{"formula": "PdNb2", "sg": "I4/mcm, #140", "xc": "r²SCAN", "R at 589 nm [%]": 63.61, "index of refraction at 589 nm": 3.287, "index of refraction at 193 nm": 1.151, "Im(ñ) at 193 nm": 2.193}
{"formula": "Cu2HgSbSe2S2", "sg": "Fmm2, #42", "case": "1 + 1 superlattice", "xc": "r²SCAN", "R at 589 nm [%]": 34.43, "index of refraction at 589 nm": 3.223, "Im(ñ) at 589 nm": 1.352, "index of refraction at 193 nm": 1.921, "Im(ñ) at 193 nm": 1.843}
{"formula": "ordered Cd0.5Hg0.5O", "sg": "Pmma, #51", "case": "1 + 1 superlattice", "xc": "rev-vdW-DF2", "R at 589 nm [%]": 28.01, "index of refraction at 589 nm": 2.912, "Im(ñ) at 589 nm": 0.936, "index of refraction at 193 nm": 1.637, "Im(ñ) at 193 nm": 1.261}
{"formula": "ordered Sc0.25Ga0.25In0.25Al0.25N", "sg": "Pm, #6", "case": "1 + 1 superlattice", "xc": "LAK", "R at 589 nm [%]": 17.57, "index of refraction at 589 nm": 2.444, "Im(ñ) at 589 nm": 0.000, "index of refraction at 193 nm": 2.328, "Im(ñ) at 193 nm": 1.609}